DFT results

Q: What does Boltzmann equation in r2SCAN give for Ca2 La2 Mg1 O12 Ti3 (P1)?
A: The wave-like tunneling fraction of the lattice thermal conductivity at 300 K from the Boltzmann transport equation with r2SCAN is 37.81 %, the lattice thermal conductivity anisotropy ratio κ$_{max}$/κ$_{min}$ at 300 K (BTE, r2SCAN) is 1.19, the lattice thermal conductivity along the least conductive direction at 300 K (BTE, r2SCAN) is 2.28 W m⁻¹ K⁻¹, the mean relative spectral width of the phonon modes at 300 K from Boltzmann transport theory at the r²SCAN level is 3.98 % and the r2SCAN direction-averaged lattice thermal conductivity κ$_L$ at 300 K is 2.45 W m⁻¹ K⁻¹.

Q: What does strained cells' stresses (r2SCAN) give for aragonite-type lanthanum orthoborate?
A: The longitudinal elastic constant c$_l$ (input to AMSET) is 181 GPa.

Task: estimate the anisotropic Eliashberg theory in r2SCAN result for YHf2N3 (P-3m1).
Answer: r2SCAN superconducting critical temperature from the anisotropic Eliashberg equations 4.6 K

Q: What does r²SCAN give for K1 Pr1 Se4 Si1 (P2$_1$) (remark: 4f moments left out)?
A: The net magnetic moment μ is 0.00 Bohr magnetons per atom.

Q: What does Boltzmann equation in r2SCAN give for Sc3Ga5O12 (Pm) (temperature: 300)?
A: The r2SCAN direction-averaged lattice thermal conductivity κ$_L$ at 300 K is 12.46 W m⁻¹ K⁻¹, the lattice thermal conductivity along the least conductive direction at 300 K (BTE, r2SCAN) is 7.93 W m⁻¹ K⁻¹, the lattice thermal conductivity anisotropy ratio κ$_{max}$/κ$_{min}$ at 300 K (BTE, r2SCAN) is 2.39, the mean relative spectral width of the phonon modes at 300 K from Boltzmann transport theory at the r²SCAN level is 1.34 % and the wave-like tunneling fraction of the lattice thermal conductivity at 300 K from the Boltzmann transport equation with r2SCAN is 3.80 %.

Task: estimate the r2SCAN+rVV10 result for Sb1 Se4 Te1 (P2/m).
Answer: G 15 GPa and E 39 GPa

Task: estimate the r2SCAN+U result for Cl1 Cu1 H6 N1 O6 Se2 (Pnma).
Answer: G 11 GPa and E 29 GPa

Task: estimate the Meep, on r2SCAN result for BaNb4O6 (P4/mmm).
Answer: extinction ratio of the wire-grid polariser at a wavelength of 365 nm 17.5 dB and transmittance of the wire-grid polariser at a wavelength of 365 nm 63 %

Task: estimate the r2SCAN+rVV10 result for Nb1 Ti2 Zn1(112) surface (I4/mmm).
Answer: specific surface energy 2.26 J/m^2

Q: What does r2SCAN, of the electrons alone, at long wavelengths give for lithium bichromate (C2/c)?
A: The double refraction is 0.137 and the n is 1.812.

Q: What does r2SCAN+rVV10 give for ditin trioxide (R$\bar{3}$)?
A: The enthalpy of formation is -1.67 eV/atom.

Q: What does r2SCAN+D4 give for dehydroxylated pyrophyllite (Al$_2$Si$_4$O$_{11}$)?
A: The κ$_{ph}$,a (300 K, r2SCAN BTE) is 10.68 W m⁻¹ K⁻¹, the lattice contribution to the thermal conductivity along b at 300 K (Boltzmann transport, r2SCAN meta-GGA) is 10.71 W m⁻¹ K⁻¹, the lattice thermal conductivity κ$_L$ in the c direction at 300 K from the phonon BTE with the r2SCAN functional is 1.76 W m⁻¹ K⁻¹, the 4-phonon to total scattering rate ratio for heat-carrying modes (phonon BTE, r2SCAN, 300 K) is 22.6 %, the mean free path above which phonons carry half of the heat at 300 K (Boltzmann transport, r²SCAN) is 9.4 nm and the average lattice thermal conductivity κ$_L$ at 300 K without isotope scattering (Boltzmann transport equation, r2SCAN) is 8.04 W m⁻¹ K⁻¹.

Q: What does r2SCAN+rVV10 give for Mg1 O20 V8 (P$\bar{1}$)?
A: The enthalpy of formation is -2.58 eV/atom.

Q: What does r2SCAN+rVV10 give for Ba3BiBO3 (P63/mmc)?
A: The lattice thermal conductivity along the most conductive direction at 300 K (BTE, r2SCAN) is 1.89 W m⁻¹ K⁻¹.

Q: What does r2SCAN's bands fitted to HSE06's (with spin-orbit coupling) give for KLaTe2 (R-3m)?
A: The HSE06 band gap of the underlying bands, including spin–orbit coupling is 1.91 eV.

Q: What does GGA-PBEsol give for Ba1 Pt1 (P6$_3$/mmc)?
A: The calculated band gap E$_g$ is 0.00 eV.